Crystal, Symmetry, Theory, Remark, Enthalpy of formation [eV per atom], experimental value
Cd5SSe2Te2, R3m, LAK, doubtful: it includes the strain energy of another functional's geometry, -0.52, -
InAl2P2N, Imm2, PBEsol, -, -0.53, -
Nb2CrRu, Fm-3m, r²SCAN-L, -, -0.16, -
Rb2InBiBr5Cl, P1, PBEsol, -, -1.30, -
VWSe2Te2, P3m1, SCAN+rVV10, -, -0.41, -
NaCd2GaO4, I-42m, WC, doubtful: it relaxed to a cell whose proportions differ from the given one's by over 8%, -1.49, -
Ba2Ag, I4/mmm, LDA, -, -0.16, -
K2NaTlI4, P2/m, r2SCAN, -, -1.52, -
Sr2CoAuP2, P-6m2, PBEsol, -, -0.77, -
AlB2P2Sb, P3m1, RPA@r²SCAN, -, -0.12, -
NaLi2GaI4, I4/mmm, PET-OMat-S (machine-learned potential), -, -1.07, -
cadmium selenate, Pmn21, LDA, doubtful: it includes the strain energy of another functional's geometry, -1.11, CdSeO4 (phase not stated): formation enthalpy -151.3 kcal/mol (298 K)
Hf2SSe2Te, P3m1, BEEF-vdW, -, -1.26, -
ScIr2NiB, P4/mmm, LDA, doubtful: it includes the strain energy of another functional's geometry, -0.67, -
La3SnO, Imm2, PBEsol, -, -1.49, -
MgAu2SnTe4, I-4, r2SCAN, -, -0.31, -